* diamond-cubic Ge (space group Fd-3m), C on Ge's site next to interstitial F, at the measured lattice, charge -1, C2v symmetry: r2SCAN (remark: the cell may be too small) average distance between the defect C and its 4 neighbouring Ge atoms in a supercell of 64 lattice sites sampled at a single k-point 2.114 Å, average distance between the defect F and its 2 neighbouring Ge atoms in a supercell of 64 lattice sites sampled at a single k-point 2.145 Å, total spin magnetic moment 0 μB
* single Sc-for-Mo substitution 0.6 Å under the terminating Si plane of Mo3Si(110): RPBE on rescaled rev-vdW-DF2 geometries (remark: the same calculation in rev-vdW-DF2 missed its lab check on pure metals) substitutional formation energy E_form (Sc supplied by solid scandium, Mo removed to solid molybdenum) -1.20 eV, E_seg (vs. equivalent site 4.1 Å deep, negative when this site is preferred) -1.31 eV
* indium gallium oxide (amorphous, 2 In per 1 Ga), O atom (bonded to 4 In; 3.88 Å from the defect) at interstitial H (charge +1; as a hydroxyl; nearest metals Ga at 2.3 Å, In at 2.4 Å, Ga at 2.6 Å, In at 3.0 Å and In at 3.4 Å): LAK on r²SCAN geometries (remark: such values missed their lab check; a learned potential made the glass) ¹⁷O quadrupolar coupling constant C_Q 2.15 MHz
* an isolated pair of neutral Re and Tl atoms, lowest electronic state found, head-on collision, by centre-of-mass energy: scalar-relativistic MP2 (remark: not checked against measurements; lacks spin-orbit coupling, which matters here) minimum approach distance at an energy of 10 eV 1.852 Å, minimum approach distance at an energy of 30 eV 1.592 Å, minimum approach distance at an energy of 100 eV 1.290 Å
* adlayer of dmbd on Al/Ru-terminated RuAl(110), 1.01 nm² cell, dmbd: 2,3-dimethylbutadiene: RPBE//rev-vdW-DF2 (remark: not checked against measurements; at best metastable in rev-vdW-DF2; a forced packing, past saturation) average chemisorption or physisorption energy per adsorbate at 4.9 per nm², negative if bound 2.09 eV
* gaseous NbO(OH)(OiPr)2, name: hydroxodiisopropoxooxoniobium: binary-encounter-Bethe (BEB) theory on Hartree-Fock orbitals with an ωB97M-V threshold (remark: not checked against measurements) electron-impact ionization rate constant (Maxwellian EEDF, Te = 2 eV) 2.4e-16 m³/s, electron-impact ionization rate constant (Maxwellian EEDF, Te = 3 eV) 2.6e-15 m³/s, electron-impact ionization rate constant (Maxwellian EEDF, Te = 5 eV) 2.2e-14 m³/s, electron-impact ionization rate constant (Maxwellian EEDF, Te = 10 eV) 1.4e-13 m³/s
* cubic CdTe, Re-for-Cd substitution (ReCd), spin magnetic moments of 4 and 5 μB in charge states +1 and 0, respectively, metastable in charge state +1: HSE06 (remark: such barriers missed their lab check, and real ones can be far lower) non-radiative electron-capture barrier by Marcus theory, starting from charge state +1 0.26 eV, Marcus barrier for hole capture in charge state 0 0.06 eV
* Si-CH3-capped amorphous SiO2 with 4.1 groups per nm², one impact of a neutral 25 eV Xe atom, incident along the normal, on a line that passes 0.98 Å from H 1.2 Å above the top and 1.54 Å from H 1.4 Å above the top, slab at 0 K: r²SCAN molecular dynamics (remark: not checked against measurements; a longer run might end differently; one trajectory, not a mean; a learned potential made the glass) relaxed Xe depth below the highest host atom (negative above), for the Xe that stays -0.5 Å, distance from the Xe that stays to the nearest H atom (after relaxing) 3.56 Å, number of the slab's original bonds that stay broken between surviving atoms after relaxing 0.00, number of new slab bonds among the atoms that stay, after relaxing 0.00